At the PBEsol + Landauer transport level, a twin boundary on the (11-25) plane of WC-type TaN (remark: the same calculation in r2SCAN missed its lab check on pure metals' clean boundaries; sensitive to the cell, as the crystal has few channels) shows a RA of 69.6 fΩ m², a R̄ of 70.4 % and a Landauer G/A of 0.01012 ×10¹⁵ S/m².
At the LAK + Landauer transport level, the N-terminated rock-salt TaN(111) / MnP-type NiSi(010) junction (stacking from bottom to top, 10:3 coincidence cell, strain ≤ 1.7%, close-packed rows rotated by 7° from one crystal to the next) (remark: the same calculation in r2SCAN missed its lab check on sharp joins of pure metals; an idealized interface; a form of nearly equal energy has another resistance; a layer is distorted or partly rebuilt) shows a RA of 5.36 fΩ m², a mean interface reflection probability for electrons from the upper NiSi of 72.0 % and a Landauer G/A of 0.1520 ×10¹⁵ S/m².
At the r2SCAN + Landauer transport level, the fcc-Ir(111)/melt-quenched-Ti3SiN4/fcc-Ir(111) stack with a barrier of about 10 Å (lowest-energy of 3 small samples, listed bottom to top, close-packed rows parallel, both leads aligned) (remark: this method missed its lab check on sharp joins of pure metals; a learned potential made the glass; the film has at least partly crystallized) shows a RA of 12.8 fΩ m², a R̄ of 96.1 % and a Landauer G/A of 0.07483 ×10¹⁵ S/m².
According to r2SCAN + Landauer transport, the Σ75 (7-51)[11-2] symmetric tilt grain boundary in rock-salt HfN (remark: this method missed its lab check on pure metals' clean boundaries; may not be converged) has a RA of 1.30 fΩ m², a R̄ of 59.9 % and a Landauer G/A of 0.4617 ×10¹⁵ S/m².
At the LAK + Landauer transport level, the WC (41-53) twin (remark: the same calculation in r2SCAN missed its lab check on pure metals' clean boundaries) shows a RA of 7.36 fΩ m², a R̄ of 60.5 % and a Landauer G/A of 0.08222 ×10¹⁵ S/m².
At the PBEsol + SOC + Landauer transport level, the TaN(111) (B1, N-terminated)/Ir(111) (A1) heterojunction (stacking from bottom to top, 3:4 coincidence cell, strain ≤ 0.5%, close-packed rows rotated by 30° from one crystal to the next) (remark: the same calculation in r2SCAN missed its lab check on sharp joins of pure metals; an idealized interface; a layer is distorted or partly rebuilt) shows a RA of 7.23 fΩ m², a mean electron reflection coefficient for incidence from the bottom TaN layer of 91.9 %, an average probability that an electron coming from the upper Ir is reflected of 93.0 % and a Landauer G/A of 0.1280 ×10¹⁵ S/m².
According to PBEsol + Landauer transport, the symmetric tilt grain boundary in hcp Zr with tilt axis [1-210] and grain boundary plane (30-34) (remark: the same calculation in r2SCAN missed its lab check) has a RA of 2.84 fΩ m², a R̄ of 61.3 % and a Landauer G/A of 0.2156 ×10¹⁵ S/m².